Simulation summary

β-Si3N4 (space group P63/m), C on Si's site next to C on Si's site, charge -4, C1 but nearly Cs symmetry, atom: the defect's C nearest to N, with 1 N and 1 C as neighbours by DFT-r2SCAN (remark: the structure may be metastable in r2SCAN; further local modes may be missing) -> on-site force constant (stiffest axis, with all other atoms held) 151.7 eV/Å², on-site force constant (middle axis, with all other atoms held) 10.5 eV/Å², on-site force constant (softest axis, with all other atoms held) 7.59 eV/Å²
4H-SiC (space group P63mc), Cl on C's site next to vanadium (V, which isn't a vacancy) on Si's site, 4H polytype, charge -1, Cs symmetry, atom: the defect's Cl, with 3 Si and 1 V as neighbours by DFT-r2SCAN -> on-site force constant (stiffest axis, with all other atoms held) 12.3 eV/Å², on-site force constant (middle axis, with all other atoms held) 11.6 eV/Å², on-site force constant (softest axis, with all other atoms held) 8.26 eV/Å²
silicon, interstitial N atom, charge +1, C2v symmetry, atom: the defect's N, with 3 Si as neighbours by DFT-r2SCAN -> on-site force constant (stiffest axis, with all other atoms held) 29.4 eV/Å², on-site force constant (middle axis, with all other atoms held) 27.4 eV/Å², on-site force constant (softest axis, with all other atoms held) 3.57 eV/Å²
m-hafnia, N–Si complex (Nᵢ–Si_Hf), charge +2, C1 symmetry, atom: the defect's Si, with 4 O and 1 N as neighbours by DFT-r2SCAN -> on-site force constant (stiffest axis, with all other atoms held) 47.5 eV/Å², on-site force constant (middle axis, with all other atoms held) 39.1 eV/Å², on-site force constant (softest axis, with all other atoms held) 22.5 eV/Å²